Formula & Space group & Theory & 11 component of the elastic stiffness tensor in Voigt notation [GPa] & 12 component of the elastic stiffness tensor in Voigt notation [GPa] & 13 component of the elastic stiffness tensor in Voigt notation [GPa] & 33 component of the elastic stiffness tensor in Voigt notation [GPa] & 44 component of the elastic stiffness tensor in Voigt notation [GPa] \\
\hline
hexagonal Ca2O8Sn3 & P63mc & DFT (r2SCAN) & 220 & 109 & 80.1 & 122 & 25.4 \\